Computed values

| formula | space group | case | functional | remark | result |
|---|---|---|---|---|---|
| monoclinic BaSn2O3 | No. 15 | - | DFT-PBEsol | - | volume 20.3 Å³/atom |
| Mg2Ge2P3As | C2 | - | DFT-PBEsol | - | bulk modulus 65 GPa |
| Ag2Al2S3Te | C2 | - | EV93 | doubtful | hole mass (harmonic mean over directions) 1.605 m_e |
| tetragonal NiAu2Zn | No. 119 | - | WC | doubtful: it includes the strain energy of another functional's geometry | energy of formation -0.10 eV/atom |
| monoclinic Na2Li2ZrO4 | No. 12 | - | TASK | - | calculated smallest direct gap 5.089 eV |
| triclinic Cs2Zn3Zr2S8 | No. 2 | - | DD-PBE0 | - | calculated smallest direct gap 3.300 eV |
| tetragonal Mg2LaZn2 | No. 139 | - | TM | - | energy of formation -0.19 eV/atom |
| cubic Mg3HgTe4 | No. 215 | - | DFT-PBEsol | - | volume 33.6 Å³/atom |
| monoclinic In4SeS3 | No. 6 | - | MS-B86bl | doubtful: it includes the strain energy of another functional's geometry | energy of mixing from InS and InSe in the R-3m structure 2.254 meV/atom |
| Zr3TaC2N2 | R-3m | +3% biaxial strain in the (0001) plane | DFT-HSE06 | - | density of states within about 0.2 eV of the Fermi level 0.271 states/eV per atom; energy relative to the unstrained cell 34.48 meV/atom; mean in-plane stress, positive in tension 14.99 GPa |
| Y2RuTe | R-3m | - | DFT-PBEsol | doubtful | mean Fermi velocity 2.356 10⁵ m/s |
| Ti2N | P-3m1 | +2.4% shear strain between [11-20] and [1-100] | DFT-HSE06 | - | density of states within about 0.2 eV of the Fermi level 0.676 states/eV per atom; mean Fermi velocity 3.137 10⁵ m/s; energy relative to the unstrained cell 4.019 meV/atom; shear stress 4.244 GPa |